Calculated properties

| Crystal | System | Functional | Remark | Result |
|---|---|---|---|---|
| amorphous InZnO_x (In/Zn = 1/5) | H atom (neighbours Zn at 1.66 Å (which has 3 O), In at 1.89 Å (4 O); nearest O at 2.61 and 2.66 Å) at an O vacancy with one H 2.6 Å away (charge +1; as H on metal; the missing O was bonded to 1 In and 3 Zn; the metals nearest to the vacant site are Zn at 2.4 Å, Zn at 2.6 Å, Zn at 2.7 Å, In at 2.9 Å and Zn at 3.1 Å) | r2SCAN meta-GGA | such values missed their lab check, which had only other elements; a learned potential made the glass; includes a lasting rearrangement of the glass | quadrupole coupling C_Q of ²H 0.065 MHz; field-gradient asymmetry η 0.37 |
| adsorbed SiBr2I2 on the Mo–Si-terminated t-MoSi2(110) surface (t = tetragonal) | - | detailed balance with unit sticking on RPBE//rev-vdW-DF2 | the same calculation in rev-vdW-DF2 missed its lab check on binding energies | log10 of the desorption rate constant in s⁻¹ (200 °C) 4.1; log10 of the desorption rate constant in s⁻¹ (300 °C) 6.4; log10 of the desorption rate constant in s⁻¹ (400 °C) 8.0 |